{"compound": "ordered Ga0.5Al0.5As0.5Sb0.5", "space_group": "R3m", "system": "(11-20)-oriented surface, slab thickness = 8.4 Å", "method": "DFT-PBEsol", "mean distance to the nearest neighbour [Å]": 2.503, "distance between the film's outermost nuclei [Å]": 7.277, "shortest distance between two atoms [Å]": 2.444}
{"compound": "ordered W0.5Mo0.5Se2", "space_group": "Pmmn", "system": "freestanding sheet, number of layers: 2", "method": "rev-vdW-DF2", "electron affinity [eV]": 4.1}
{"compound": "ordered Hg0.25Zn0.75S", "space_group": "P3m1", "system": "Au replacing Zn (Au_Zn) (site 5 of 6), 5.56% Au doping", "method": "DFT (r2SCAN)", "lattice constant a [Å]": 3.880, "lattice constant c [Å]": 25.91, "mean distance from the doped site to its 4 nearest neighbours [Å]": 2.475, "change in volume per atom [%]": 0.313}
{"compound": "VGeSn", "space_group": "Fdd2", "system": "(0 1 0)-oriented surface, slab thickness = 4.5 Å", "method": "DFT-PBEsol", "work function [eV]": 4.4}
{"compound": "Ag2GeS3", "space_group": "Cmc21", "system": "(1 0 0)-oriented surface, slab thickness = 11.7 Å", "method": "DFT (LDA)", "ionization energy [eV]": 5.7}
{"compound": "TiBrCl", "space_group": "P4/nmm", "system": "(1 0 0)-oriented surface, slab thickness = 6.6 Å", "method": "DFT (LDA)", "electron affinity [eV]": 3.7}
{"compound": "Y5Pb3", "space_group": "P63/mcm", "system": "neutral Pb monovacancy (V_Pb), 32-site supercell, μ_Pb at the Pb-rich limit", "method": "DFT (LDA)", "remark": "doubtful: it includes the strain energy of another functional's geometry", "defect formation energy [eV]": 3.8}
{"compound": "graphite (carbon)", "space_group": "P63/mmc", "system": "substitutional Ge dopant (Ge_C) (site 1 of 2), 1/36 substitution", "method": "MS2", "remark": "doubtful: it includes the strain energy of another functional's geometry", "substitution energy [eV]": 5.9}
{"compound": "BeGeAs2", "space_group": "R3m", "method": "DFT-PBE", "volume [Å³/atom]": 20}
{"compound": "titanium disulphide", "space_group": "P-3m1", "method": "r2SCAN+rVV10", "remark": "doubtful", "density of states within about 0.2 eV of the Fermi level [states/eV per atom]": 0.108}
{"compound": "β-gallium monosulfide", "system": "freestanding sheet, number of layers: 4", "method": "PBEsol+D3(BJ)", "electron affinity [eV]": 4.0}
{"compound": "ordered InP0.5Sb0.5", "space_group": "R3m", "system": "(11-20)-oriented surface, slab thickness = 4.4 Å", "method": "DFT (LDA)", "ionization energy [eV]": 5.1}